Simulation summary

RuAl (ruthenium aluminide) [Pm-3m], freestanding 4.01-nm-thick (110)-oriented thin film, 19 atomic layers, 300 K, current along [1-10]
functional: r²SCAN
remark: not checked against measurements; a slightly lower magnetic state may exist
ballistic conductance per width (Fermi level shifted by -0.2 eV): 54.9 G₀/nm
ballistic conductance per width (Fermi level shifted by -0.1 eV): 53.0 G₀/nm
ballistic conductance per width (Fermi level shifted by +0.1 eV): 46.4 G₀/nm
ballistic conductance per width (Fermi level shifted by +0.2 eV): 39.3 G₀/nm

CoSi (cobalt monosilicide) [P213], freestanding 1.75-nm-thick (100)-oriented thin film, 32 atomic layers, both faces Co/Si-terminated and cut 0.87 Å above the next Co/Si layer, with 5.2 F atoms/nm² adsorbed in an ordered layer on the top face, 300 K, current along the less conductive in-plane <100> axis
functional: PBEsol + non-self-consistent spin-orbit coupling on rescaled r2SCAN geometries
remark: not checked against measurements; functionals differ widely on its moments
ballistic conductance per width: 4.15 G₀/nm
ballistic conductance per cross-sectional area: 0.183 ×10¹⁵ S/m²
ratio to the bulk's ballistic conductance per area: 2.47
ratio to the bulk's conductivity (at the same constant relaxation time): 1.74
ratio to the clean film's ballistic conductance (along the same crystal direction): 0.946

Nb3Al (triniobium aluminide) [Pm-3n], freestanding 1.5-nm-thick (100)-oriented thin film, 11 atomic layers, both faces Al/Nb-terminated, 300 K, current along the more conductive in-plane <100> axis
functional: PBEsol on rescaled r2SCAN geometries
remark: not checked against measurements; functionals differ widely on its moments
ballistic conductance per width (Fermi level shifted by -0.2 eV): 8.08 G₀/nm
ballistic conductance per width (Fermi level shifted by -0.1 eV): 7.65 G₀/nm
ballistic conductance per width (Fermi level shifted by +0.1 eV): 6.94 G₀/nm
ballistic conductance per width (Fermi level shifted by +0.2 eV): 7.11 G₀/nm

Al3Cu2 [P-3m1], freestanding 0.2-nm-thick (11-20)-oriented thin film, 1 atomic layer, 300 K, current along [0001]
functional: PBEsol on rescaled r2SCAN geometries
remark: not checked against measurements
ballistic conductance per width: 3.72 G₀/nm
ballistic conductance per cross-sectional area: 1.41 ×10¹⁵ S/m²
ratio to the bulk's ballistic conductance per area: 2.46
ratio to the bulk's conductivity (at the same constant relaxation time): 2.14

IrAl3 [P63/mmc], freestanding 0.43-nm-thick (11-20)-oriented thin film, 2 atomic layers, 300 K, current along [1-100]
functional: PBEsol on rescaled r2SCAN geometries
remark: not checked against measurements
ballistic conductance per width: 2.74 G₀/nm
ballistic conductance per cross-sectional area: 0.498 ×10¹⁵ S/m²
ratio to the bulk's ballistic conductance per area: 1.88
ratio to the bulk's conductivity (at the same constant relaxation time): 1.24

Al3Pt2 [P-3m1], freestanding 0.42-nm-thick (01-12)-oriented thin film, 6 atomic layers, 300 K, current along [01-1-1]
functional: RPBE on rescaled r2SCAN geometries
remark: not checked against measurements
ballistic conductance per width (Fermi level shifted by -0.2 eV): 2.52 G₀/nm
ballistic conductance per width (Fermi level shifted by -0.1 eV): 2.71 G₀/nm
ballistic conductance per width (Fermi level shifted by +0.1 eV): 2.95 G₀/nm
ballistic conductance per width (Fermi level shifted by +0.2 eV): 2.60 G₀/nm

Ru [P63/mmc], free-standing 0.68 nm thick (11-20) film, 5 atomic layers, with 5 N atoms/nm² adsorbed in an ordered layer on the top face, 300 K, current along [0001]
functional: PBEsol on rescaled r2SCAN geometries
remark: not checked against measurements; functionals differ widely on its moments
ballistic conductance per width: 8.56 G₀/nm
ballistic conductance per cross-sectional area: 0.985 ×10¹⁵ S/m²
ratio to the bulk's ballistic conductance per area: 0.582
ratio to the bulk's conductivity (at the same constant relaxation time): 0.224
ratio to the clean film's ballistic conductance (along the same crystal direction): 0.689

MoP (molybdenum phosphide) [P-6m2], freestanding 3.02-nm-thick (0001)-oriented thin film, 19 atomic layers, both faces Mo-terminated, with 5.5 O atoms/nm² adsorbed in an ordered layer on the top face, 300 K, current along [1-100]
functional: PBEsol on rescaled r2SCAN geometries
remark: not checked against measurements
ballistic conductance per width (Fermi level shifted by -0.2 eV): 22.3 G₀/nm
ballistic conductance per width (Fermi level shifted by -0.1 eV): 22.5 G₀/nm
ballistic conductance per width (Fermi level shifted by +0.1 eV): 21.3 G₀/nm
ballistic conductance per width (Fermi level shifted by +0.2 eV): 20.6 G₀/nm

Re (rhenium) [P63/mmc], freestanding 1.19-nm-thick (10-10)-oriented thin film, 10 atomic layers, both faces Re-terminated and cut 0.80 Å above the next layer, 300 K, current along [1-210]
functional: PBEsol on rescaled r2SCAN geometries
remark: not checked against measurements
ballistic conductance per width: 17.6 G₀/nm
ballistic conductance per cross-sectional area: 1.15 ×10¹⁵ S/m²
ratio to the bulk's ballistic conductance per area: 0.992
ratio to the bulk's conductivity (at the same constant relaxation time): 0.831

CuAl2 (copper dialuminide) [I4/mcm], freestanding 3.11-nm-thick (110)-oriented thin film, 29 atomic layers, both faces Al-terminated and cut 1.35 Å above the next Al layer, with 4.9 H atoms/nm² adsorbed in an ordered layer on the top face, 300 K, current along [1-1-1]
functional: PBEsol on rescaled r2SCAN geometries
remark: not checked against measurements
ballistic conductance per width (Fermi level shifted by -0.2 eV): 28.3 G₀/nm
ballistic conductance per width (Fermi level shifted by -0.1 eV): 28.9 G₀/nm
ballistic conductance per width (Fermi level shifted by +0.1 eV): 26.7 G₀/nm
ballistic conductance per width (Fermi level shifted by +0.2 eV): 26.6 G₀/nm

VSi2 (vanadium disilicide) [P6222], freestanding 1.13-nm-thick (10-10)-oriented thin film, 17 atomic layers, both faces Si-terminated and cut 0.64 Å above the next Si layer, 300 K, current along [1-210]
functional: r²SCAN
remark: not checked against measurements; magnetic here, unlike the bulk, perhaps spuriously; functionals differ widely on its moments
ballistic conductance per width: 3.81 G₀/nm
ballistic conductance per cross-sectional area: 0.260 ×10¹⁵ S/m²
ratio to the bulk's ballistic conductance per area: 0.638
ratio to the bulk's conductivity (at the same constant relaxation time): 0.750
share of the ballistic conductance in the majority spin channel: 59 %

Al3Ti (titanium trialuminide) [I4/mmm], freestanding 1.13-nm-thick (101)-oriented thin film, D022 structure, 13 atomic layers, both faces Al-terminated and cut 0.87 Å above the next Al layer, 300 K, current along [010]
functional: r²SCAN
remark: not checked against measurements
ballistic conductance per width: 6.25 G₀/nm
ballistic conductance per cross-sectional area: 0.427 ×10¹⁵ S/m²
ratio to the bulk's ballistic conductance per area: 0.774
ratio to the bulk's conductivity (at the same constant relaxation time): 0.631

PdSi (palladium monosilicide) [Pnma], freestanding 0.52-nm-thick (010)-oriented thin film, 3 atomic layers, 300 K, current along [100]
functional: PBEsol + non-self-consistent spin-orbit coupling on rescaled r2SCAN geometries
remark: not checked against measurements
ballistic conductance per width: 2.40 G₀/nm
ballistic conductance per cross-sectional area: 0.362 ×10¹⁵ S/m²
ratio to the bulk's ballistic conductance per area: 0.602
ratio to the bulk's conductivity (at the same constant relaxation time): 0.279

NbSi2 (niobium disilicide) [P6222], freestanding 1.1-nm-thick (0001)-oriented thin film, 5 atomic layers, 300 K, current along [11-20]
functional: r²SCAN
remark: not checked against measurements
ballistic conductance per width: 8.22 G₀/nm
ballistic conductance per cross-sectional area: 0.580 ×10¹⁵ S/m²
ratio to the bulk's ballistic conductance per area: 1.62
ratio to the bulk's conductivity (at the same constant relaxation time): 1.09

Al3Sc (scandium trialuminide) [Pm-3m], freestanding 1.3-nm-thick (110)-oriented thin film, 9 atomic layers, both faces Al-terminated, with 4.2 H atoms/nm² adsorbed in an ordered layer on the top face, 300 K, current along [1-10]
functional: r²SCAN
remark: not checked against measurements
ballistic conductance per width: 7.93 G₀/nm
ballistic conductance per cross-sectional area: 0.473 ×10¹⁵ S/m²
ratio to the bulk's ballistic conductance per area: 0.827
ratio to the bulk's conductivity (at the same constant relaxation time): 0.505
ratio to the clean film's ballistic conductance (along the same crystal direction): 1.10

TiSi2 [Fddd], free-standing 0.87 nm thick (111) film, with a the shortest axis and c the longest, 14 atomic layers, both faces Si-terminated and cut 0.28 Å above the next Si layer, with 4.4 Cl atoms/nm² adsorbed in an ordered layer on the top face, 300 K, current along [10-1]
functional: RPBE on rescaled r2SCAN geometries
remark: not checked against measurements
ballistic conductance per width (Fermi level shifted by -0.2 eV): 4.24 G₀/nm
ballistic conductance per width (Fermi level shifted by -0.1 eV): 3.75 G₀/nm
ballistic conductance per width (Fermi level shifted by +0.1 eV): 4.31 G₀/nm
ballistic conductance per width (Fermi level shifted by +0.2 eV): 4.16 G₀/nm